formula; case; theory; remark; result
clean Si0.25Ge0.75(001)-2×1; band of the wag of BH2 bonded to Si (one mode per cell) at the reacting site after the step BH3(g) → BH2* + H* (at the two atoms of one dimer (bare Si and bare Si)), 2.5 nm² cell; rev-vdW-DF2; the product may have lower forms; ω_harm 814 cm^-1
fluorinated hexagonal La2O3(0001), with 15.0 F per nm²; "band of the symmetric La-F stretch of F bonded to two La (mixed with the antisymmetric La-F stretch of F bonded to four La; antisymmetric La-F stretch of F bonded to three La; one mode per cell), 1.2 nm² cell"; rev-vdW-DF2; "such values missed their lab check in r2SCAN+rVV10; one of several forms of this termination; less sure, as it couples to atoms that were held"; ω_harm 336 cm^-1
bare Ru(0001) surface; "band of the Ru-F stretch of F bonded to Ru and W (mixed with the Ru-W stretch of W bonded to four F and three Ru; one mode per cell) at the reacting site before the step WF4* → WF3* + F* (earlier: WF6 dissociates at its bond to F, then the fragment gives F to the face), 1.0 nm² cell"; rev-vdW-DF2; such values missed their lab check in r2SCAN+rVV10; ω_harm 287 cm^-1
GaAs; substitutional O on the As site adjacent to substitutional B on the Ga site, charge -1, Cs symmetry, local vibrational mode: the 3rd highest of 4; r2SCAN; -; "harmonic vibrational wavenumber 453 cm^-1; ω_harm (64-site cell, 1 k-point) 454 cm^-1; harmonic vibrational frequency with the defect's ¹¹B replaced by ¹⁰B 464 cm^-1; harmonic vibrational frequency with ¹⁸O substituted for ¹⁶O at the defect O atom 442 cm^-1"